Computed values

Compound; System; Method; Remark; Base-10 logarithm of the forward reaction rate constant in s⁻¹ at 200 °C; Base-10 logarithm of the forward reaction rate constant in s⁻¹ at 300 °C; Base-10 logarithm of the forward reaction rate constant in s⁻¹ at 400 °C
BH3* decomposition to BH2* and H* on the (211) face of rhodium carrying 1.7 acetylacetonate groups per square nanometer; 1.78 nm² cell, acac: acetylacetonate; harmonic transition-state theory on rev-vdW-DF2; this method missed its lab check on clean surfaces' barriers; 13.0; 13.1; 13.1